Simulation summary

Within a collision-limit estimate on PBE0-D3(BJ), the gas-phase reaction YCl2(hmds) → YCl2 + hmds (hmds: bis(trimethylsilyl)amido) (remark: not checked against measurements) is found to have a log10 of an upper bound on the high-pressure rate constant in s⁻¹ (200 °C) of -32.5, a log10 of an upper bound on the high-pressure rate constant in s⁻¹ (300 °C) of -23.1 and a log10 of an upper bound on the high-pressure rate constant in s⁻¹ (400 °C) of -16.5. the gas-phase reaction B(OtBu)3 → B(OtBu)2 + OtBu was studied in a collision-limit estimate on ωB97M(2)//PBE0-D3(BJ) (remark: not checked against measurements), where its log10 of an upper bound on the high-pressure rate constant in s⁻¹ (200 °C) equals -40.3, its log10 of an upper bound on the high-pressure rate constant in s⁻¹ (300 °C) equals -29.5 and its log10 of an upper bound on the high-pressure rate constant in s⁻¹ (400 °C) equals -21.9. Within a collision-limit estimate on ωB97M-V//PBE0-D3(BJ), the gas-phase reaction Sn(dmp)2 → Sn(dmp) + dmp (dmp: 3-dimethylaminopropyl) (remark: not checked against measurements) is found to have a log10 of an upper bound on the high-pressure rate constant in s⁻¹ (200 °C) of -8.0, a log10 of an upper bound on the high-pressure rate constant in s⁻¹ (300 °C) of -2.8 and a log10 of an upper bound on the high-pressure rate constant in s⁻¹ (400 °C) of 0.8. the gas-phase reaction AlBr3(OH2) → AlBr3 + H2O was studied in a collision-limit estimate on ωB97M(2)//PBE0-D3(BJ) (remark: not checked against measurements), where its log10 of an upper bound on the high-pressure rate constant in s⁻¹ (200 °C) equals 5.2, its log10 of an upper bound on the high-pressure rate constant in s⁻¹ (300 °C) equals 7.1 and its log10 of an upper bound on the high-pressure rate constant in s⁻¹ (400 °C) equals 8.5. the gas-phase reaction W(OtBu)5 → W(OtBu)4 + OtBu was studied in a collision-limit estimate on ωB97M(2)//PBE0-D3(BJ) (remark: not checked against measurements), where its log10 of an upper bound on the high-pressure rate constant in s⁻¹ (200 °C) equals -10.3, its log10 of an upper bound on the high-pressure rate constant in s⁻¹ (300 °C) equals -4.8 and its log10 of an upper bound on the high-pressure rate constant in s⁻¹ (400 °C) equals -1.0. Within a collision-limit estimate on CCSD(T)//PBE0-D3(BJ), the gas-phase reaction Y(SiH3)Cl2 → YCl2 + SiH3 (remark: not checked against measurements) is found to have a log10 of an upper bound on the high-pressure rate constant in s⁻¹ (200 °C) of -9.6, a log10 of an upper bound on the high-pressure rate constant in s⁻¹ (300 °C) of -4.9 and a log10 of an upper bound on the high-pressure rate constant in s⁻¹ (400 °C) of -1.7. the gas-phase reaction Fe(CO)4(SMe2) → Fe(CO)4 + Me2S was studied in a collision-limit estimate on r2SCAN-D4//PBE0-D3(BJ) (remark: not checked against measurements; a ground state's spin is unsure), where its log10 of an upper bound on the high-pressure rate constant in s⁻¹ (200 °C) equals 4.8, its log10 of an upper bound on the high-pressure rate constant in s⁻¹ (300 °C) equals 7.4 and its log10 of an upper bound on the high-pressure rate constant in s⁻¹ (400 °C) equals 9.3. the gas-phase reaction GeCl3(dmp) → GeCl3 + dmp (dmp: 3-dimethylaminopropyl) was studied in a collision-limit estimate on ωB97M(2)//PBE0-D3(BJ) (remark: not checked against measurements), where its log10 of an upper bound on the high-pressure rate constant in s⁻¹ (200 °C) equals -16.9, its log10 of an upper bound on the high-pressure rate constant in s⁻¹ (300 °C) equals -10.3 and its log10 of an upper bound on the high-pressure rate constant in s⁻¹ (400 °C) equals -5.6. the gas-phase reaction V(OH)4 → V(OH)3 + OH was studied in a collision-limit estimate on ωB97M-V//PBE0-D3(BJ) (remark: not checked against measurements), where its log10 of an upper bound on the high-pressure rate constant in s⁻¹ (200 °C) equals -21.4, its log10 of an upper bound on the high-pressure rate constant in s⁻¹ (300 °C) equals -14.3 and its log10 of an upper bound on the high-pressure rate constant in s⁻¹ (400 °C) equals -9.4. the gas-phase reaction Ag(hfac)(PEt3) → Ag(hfac) + PEt3 (hfac: hexafluoroacetylacetonato) was studied in a collision-limit estimate on r2SCAN-D4//PBE0-D3(BJ) (remark: not checked against measurements), where its log10 of an upper bound on the high-pressure rate constant in s⁻¹ (200 °C) equals -3.6, its log10 of an upper bound on the high-pressure rate constant in s⁻¹ (300 °C) equals 0.4 and its log10 of an upper bound on the high-pressure rate constant in s⁻¹ (400 °C) equals 3.1. the gas-phase reaction Ga(triaz) → Ga + triaz (triaz: 1,3-diisopropyltriazenido) was studied in a collision-limit estimate on PBE0-D3(BJ) (remark: not checked against measurements), where its log10 of an upper bound on the high-pressure rate constant in s⁻¹ (200 °C) equals -18.3, its log10 of an upper bound on the high-pressure rate constant in s⁻¹ (300 °C) equals -12.1 and its log10 of an upper bound on the high-pressure rate constant in s⁻¹ (400 °C) equals -7.8. the gas-phase reaction MoPhF5 → MoF5 + Ph was studied in a collision-limit estimate on r2SCAN-D4//PBE0-D3(BJ) (remark: not checked against measurements), where its log10 of an upper bound on the high-pressure rate constant in s⁻¹ (200 °C) equals 1.9, its log10 of an upper bound on the high-pressure rate constant in s⁻¹ (300 °C) equals 5.0 and its log10 of an upper bound on the high-pressure rate constant in s⁻¹ (400 °C) equals 7.2.